DFT results

[DFT-PBEsol] Zn2Y2Te (space group P-6m2): bulk resistivity at room temperature = 56.0 uOhm cm